DFT results

La3SiN3Se2 in R-3, No. 148 by HSE06 -> computed min. direct gap 3.13 eV, computed SOC-corrected band gap 3.10 eV
TlSrUCl6 in P-31c, No. 163 by r²SCAN+U -> computed min. direct gap 2.46 eV, computed SOC-corrected band gap 1.87 eV
Na2Ca3Br8 in C2/m, No. 12 by HSE06 -> computed min. direct gap 5.78 eV, computed SOC-corrected band gap 5.65 eV, computed lowest direct energy gap with spin–orbit effects 5.65 eV
RbZnScCl6 in P-31c, No. 163 by r²SCAN+rVV10 -> computed min. direct gap 4.20 eV
C18H10S2 in P21/c, No. 14 by HSE06 -> computed min. direct gap 2.63 eV, computed SOC-corrected band gap 2.63 eV
Ca2Mg(PO4)2·2H2O in P-1, No. 2 by GW (G0W0 from r²SCAN) -> computed min. direct gap 9.15 eV, Z factor at the valence band edge 0.81, quasiparticle renormalization factor Z at the CBM 0.87
Cr2Ti2O7 in C2/m, No. 12 by HSE06 -> computed min. direct gap 4.06 eV
MnVAsO6 in P-31c, No. 163 by HSE06 -> computed min. direct gap 1.49 eV
KMnSn2Cl8 in P-1, No. 2 by HSE06 -> computed min. direct gap 1.62 eV, computed SOC-corrected band gap 1.50 eV
selenium monosulfide (SeS) in C2, No. 5 by GW (G0W0 from r²SCAN) -> computed min. direct gap 2.77 eV, Z factor at the valence band edge 0.74, quasiparticle renormalization factor Z at the CBM 0.76, computed SOC-corrected band gap 2.50 eV, computed lowest direct energy gap with spin–orbit effects 2.76 eV
Cr2Se2BrCl in Pmm2, No. 25 by HSE06 -> computed min. direct gap 1.13 eV
Ag3HS2 in R-3m by HSE06 -> computed min. direct gap 2.66 eV, computed SOC-corrected band gap 2.50 eV